Computed values

Compound & Space group & Case & Theory & Remark & Result \\
\hline
Ca6GaAl & I4/mmm & (100) surface, 13.1 Å film & r2SCAN meta-GGA & doubtful & electronic DOS in a window of about ±0.2 eV centered on the Fermi energy 0.783 states/eV per atom \\
PtRh4Ti5 & P4/mmm & (101) slab, 5.7 Å slab & HSE06 hybrid DFT & - & electron work function 4.0 eV \\